* La$_3$SnO (Pm-3m): AM05 density of states within about 0.2 eV of the Fermi energy 0.950 states/eV per atom, G$_H$ 39.69 GPa, E$_{VRH}$ 101.4 GPa, elastic stiffness constant C$_{11}$ 135.3 GPa, elastic stiffness constant C$_{12}$ 46.20 GPa, elastic stiffness constant C$_{44}$ 36.74 GPa
* Ga$_2$InAsSb$_2$ (Imm2), under uniaxial strain of +3% in the [001] direction: r2SCAN (remark: without LO-TO splitting) ω$_{max}$(Γ) 228 cm-1
* HfSeH$_2$ (R-3m), ε$_{biax}$ = -3% in the (0001) plane, all other strains zero: DD-r2SCANH theoretical band gap 1.08 eV
* Cu$_5$Si (pentacopper silicide) (P-62m), under uniaxial strain of -3% in the [11-20] direction: PET-MAD-S 1.6 (machine-learned potential) elastic strain energy 5.345 meV/atom, stress along the uniaxial loading direction (positive for tension) -4.846 GPa
* Ba6ZrSe2S6 (Fm-3m): PET-OMAD-S+D3(BJ) (machine-learned potential) ΔH$_f$ -2.04 eV/atom
* InB$_3$P$_3$Sb (R3m): r2SCAN theoretical band gap 0.00 eV
* ordered ZnS$_{0.4}$Se$_{0.6}$ (Imm2), under uniaxial strain of -2.4% in the [010] direction: r2SCAN (remark: without LO-TO splitting) ω$_{max}$(Γ) 334 cm-1
* Ga$_2$AlAs$_2$P (Cm): PBEsol (remark: doubtful) static ε$_r$ 13.0
* SrMgScPt$_2$ (I-4m2), fixed SrMgTiPt$_2$ cell: HSE06 theoretical band gap 0.00 eV
* NaRbS (P4$_2$/mmc): HSE06 ΔH$_f$ -0.98 eV/atom
* MgCd5Ir4Ag2 (I4/mmm): revTPSS theoretical band gap 0.00 eV
* CdPbAsSb (Cc): TM density of states within about 0.2 eV of the Fermi energy 0.081 states/eV per atom
* Sn4Se3S3 (P2/m): HSE06 (remark: doubtful: it includes the strain energy of another functional's geometry) mixing energy relative to Sn$_2$Se$_3$ and Sn$_2$S$_3$ in the R-3m structure 7.573 meV/atom
* ordered In$_{0.5}$Al$_{0.5}$P (I-42d): LDA cell volume per atom 22.4 Å3/atom
* ZrRhAl$_5$ (P4/mmm): HSE06 lowest zone-center optical phonon frequency (negative if imaginary) 149.7 cm-1
* Sc$_3$Pt$_2$Al (Immm), (001) in-plane biaxial strain of -1%: HSE06 lowest zone-center optical phonon frequency (negative if imaginary) 54.84 cm-1